r²SCAN gives glide on (0001) with slip vector 1/3[1-100] in AlN (aluminum nitride) [P63mc] (glide set, 2% biaxial tensile strain in the slip plane) (remark: not checked against measurements) an unstable stacking-fault energy, relaxed only along the normal of 2259 mJ/m², a position of the unstable stacking fault as a fraction of the slip vector (normal relaxation only) of 0.5, a theoretical shear strength from the maximum slope of the γ-surface slip path, with relaxation only perpendicular to the slip plane of 38.25 GPa and a γ-surface energy at the full slip vector, atoms relaxed only perpendicular to the slip plane of 271 mJ/m².

r²SCAN gives the 36 Ga atoms in amorphous oxide with a metal composition of In:Ga:Zn = 1:2:1 (quenched structure 2, no defects) (remark: such values missed their lab check; a learned potential made the glass) a mean absolute C_Q(⁷¹Ga) (all sites) of 15.5 MHz, a mean absolute ⁷¹Ga quadrupolar coupling constant C_Q over the 24 sites coordinated by 4 O atoms of 15.2 MHz and a mean absolute ⁷¹Ga quadrupolar coupling constant C_Q over the 12 sites coordinated by 5 O atoms of 16.0 MHz.

transition-state theory on r2SCAN+rVV10 predicts that the reaction [C2H5O]* + Mo(PhEt)2 → [C2H5O]Mo(PhEt)* + PhEt (Mo(PhEt)2 = bis(ethylbenzene)molybdenum) at a full inhibitor layer of ethanol (bound by EtOH → C2H5O* + ½ H2; 6.7 per nm²), less one molecule per cell, on bare TiN(100) (1.78 nm² cell, gas at 10 Pa) (remark: not checked against measurements; an unconfirmed saddle; the separated products may be too high; with estimated vibrations) has a log10 of the net rate per site in s⁻¹ at 150 °C, ignoring competing reactions of -21.2, a log10 of the net rate per site in s⁻¹ at 250 °C, ignoring competing reactions of -17.5 and a log10 of the net rate per site in s⁻¹ at 350 °C, ignoring competing reactions of -14.9.

LDA on r2SCAN+rVV10 geometries gives a free-standing (111) film of 5 cation layers cut from polar orthorhombic (Pca21) ZrO2 (polar axis c, 1×2 cell, with 3 × (OH⁻ added on the positive face and H⁺ added on the negative face) per 92 Å² cell) (remark: not checked against measurements) an energy of the parent bulk crystal relative to the bulk monoclinic (P21/c) phase of 40.1 meV per cation.

B2GP-PLYP-D3(BJ)//ωB97X-D3(BJ) predicts that electron-attachment-induced OH loss from gas-phase HfO(OH) giving HfO⁻ (remark: not checked against measurements) has a 0 K thermochemical limit for the reaction of 4.23 eV.

rev-vdW-DF2 gives the surface reaction MoOCl4(ads) + Si(ads) → MoOCl3(ads) + SiCl(ads) on Mo(110) (remark: this method puts whole depositions too far uphill) a reaction energy for separately adsorbed reactants and products of -0.20 eV.

r2SCAN+rVV10 predicts that NiCp2 adsorbed on bare α-Al2O3(0001) (adsorbed without dissociation, 0.73/nm²) (remark: not checked against measurements; partly dissociated, with a bond stretched by over 18%) has a binding energy to the surface (negative if bound) of -2.17 eV.

r2SCAN with HSE06 band edges predicts that a Pb dopant on a C site in beta-silicon carbide (dopant-favourable growth limit, (Δμ_Pb, Δμ_C) = (0, -0.59) eV with respect to the elements) (remark: not converged with the cell's size; an unsure finite-size correction; not checked against measurements) has a defect formation energy of the +3 charge state for EF at the valence band edge of 6.61 eV.

optB88-vdW//rev-vdW-DF2 predicts that the decomposition of chemisorbed or physisorbed AlHCl2 to surface-bound AlHCl and Cl on Al/Ir-terminated IrAl(110) (remark: the same calculation in rev-vdW-DF2 missed its lab check; a bond is so stretched that an adsorbate may be little more than its pieces) has an activation energy (Ea) relative to the adsorbed reactant state of 0.39 eV.

HISS predicts that a N dopant on an O site in ZnO (zinc(II) oxide) (spin-polarized, total moment 2 μB at charge state +1 and 1 μB at charge state 0) (remark: one charge is never the lowest (negative U); such values missed their lab check) has a vertical emission energy for recombination of a conduction band electron with the defect in charge state +1 of 1.36 eV, a vertical excitation energy from the defect level to the CBM, initial charge state 0 of 3.45 eV and a vertical excitation energy from the VBM to the defect level, initial charge state +1 of 2.10 eV.

rev-vdW-DF2 predicts that Me-amd adsorbed on Ni/Si-terminated NiSi(010) (axes b < a < c) (Me-amd: N,N'-dimethylacetamidinate) has a net charge of the adsorbed species by Bader analysis of -0.88 e, a work function change upon adsorption at one adsorbate per 1.16 nm² of -1.45 eV and a highest-frequency harmonic mode of the adsorbate of 3083 cm⁻¹.

r²SCAN gives an O atom (bonded to 4 In; 2.99 Å from the defect) (the lower in shift of 2 such) at interstitial H (charge -1; as H on metal; nearest metals In at 2.0 Å, In at 2.0 Å, In at 2.8 Å, In at 2.9 Å and In at 3.0 Å) in amorphous oxide with a metal composition of In:Ga:Zn = 3:1:1 (remark: not checked against measurements; a learned potential made the glass; usually not the lowest form at this charge; includes a lasting rearrangement of the glass; without the cell's charged background, about 0.2 eV higher per unit of positive charge; with the core hole its sign may differ) an O 1s XPS binding energy shift (initial-state approximation) referenced to the mean of all O sites in the defect-free film of -0.32 eV and a defect-induced initial-state shift in the O 1s binding energy of the same atom of -0.06 eV.